Computed values

At the revTPSS level, ordered Sn₀.₇₅Ge₀.₂₅C (No. 215) shows an enthalpy of mixing ΔH_mix from the P4̄3m end members Sn₃Ge₅ and Sn₃C₅ of -248.5 meV/atom.